First-principles data

* sodium barium tungsten oxide NaBaW$_2$O$_6$ [P4/mmm, No. 123]: r²SCAN modulus of rigidity 101 GPa, Young's modulus E 263 GPa
* LiLu$_2$O$_3$(OH) [R3m, No. 160]: PBE0 magnetic moment 0.0 μB/atom
* HSi$_2$O$_3$Cl [Cm, No. 8]: optB86b-vdW density 2.02 g cm⁻³, ΔE vs. competing phases 35 meV/atom
* thallium chromium chloride TlCrCl$_3$ [Pnma, No. 62]: r2SCAN+U+rVV10 magnetic moment 0.8 μB/atom